We ran GGA-PBEsol on Y4AuZn2Al (space group R-3m) (remark: without LO-TO splitting) and found that its highest phonon wavenumber at q = 0 (without LO–TO splitting) is 249 cm^-1.
We ran r²SCAN on CuNiO₂ (space group Pmmm) and found that its near-Fermi-level density of states (DOS, window half-width ≈ 0.4 eV) is 0.302 states/eV per atom, its near-E_F spin polarization is -35.49 % and its highest spin moment of any atom is 1.602 Bohr magnetons.
When CaO₈V₂Zr (space group I4̄m2) is calculated with GGA-PBEsol, the ΔH_f is -2.89 eV atom⁻¹.
We ran GGA-PBEsol on GeHf₂O₈Ti (space group C222) and found that its ΔH_f is -2.92 eV atom⁻¹.
When Au₃Ni (space group P4/mmm) (-3% biaxial strain in the (001) plane) is calculated with HSE (remark: without LO-TO splitting), the highest phonon wavenumber at q = 0 (without LO–TO splitting) is 214 cm^-1.
We ran LC-ωPBE+SOC on Cs₄SiSnZn₂ (space group Amm2) and found that its cell volume per atom is 40.1 Å³ per atom.
When Ge₂S₂SnTe (space group P3m1) is calculated with GGA-PBEsol (remark: doubtful: it relaxed to a cell whose proportions differ from the given one's by over 8%), the K_0 is 47 GPa.
When PdTiZr (space group P4/nmm) (+1.6% biaxial strain in the (001) plane, other dimensions held) is calculated with EAM (force field) (remark: doubtful: it relaxed to a cell whose proportions differ from the given one's by over 8%; without LO-TO splitting), the highest phonon wavenumber at q = 0 (without LO–TO splitting) is 221 cm^-1.